free-standing HfO2 slab (parent phase: non-polar orthorhombic Pbcn, orientation: (100), cation layers: 6), indexed on a 4.9 × 5.7 × 5.2 Å cell, with 1 HF taken up on each face per 30 Å² cell by r2SCAN+rVV10 (remark: not checked against measurements) -> change from the bulk in the spacing between cation layers 1 and 2 (counted from the surface, mean of both faces) 0.0 %, change from the bulk in the spacing between cation layers 2 and 3 (counted from the surface, mean of both faces) 0.1 %, change from the bulk in the spacing between cation layers 3 and 4 (counted from the surface, mean of both faces) -0.1 %
substrate-free ZrO2 film 5 cation layers thick, cut parallel to the (101) plane of the tetragonal P42/nmc crystal, indexed on a 3.6 × 3.6 × 5.2 Å cell, with 1 NH3 taken up on each face per 45 Å² cell by r2SCAN+rVV10 (remark: not checked against measurements) -> change from the bulk in the spacing between cation layers 1 and 2 (counted from the surface, mean of both faces) -0.7 %, change from the bulk in the spacing between cation layers 2 and 3 (counted from the surface, mean of both faces) -0.1 %